DFT-r2SCAN gives monoclinic Ag4 Hg1 P12 [#14] a bulk modulus K of 64 GPa. r2SCAN+rVV10 predicts that wurtzite MgS has an εs of 6.3. Experiment gives MgS (rock salt, Fm-3m) a static permittivity of 11.